DFT results

HISS+SOC run on LuCuAl [#186], on the lattice of LuCuSn finished: calculated band gap E_g = 0.00 eV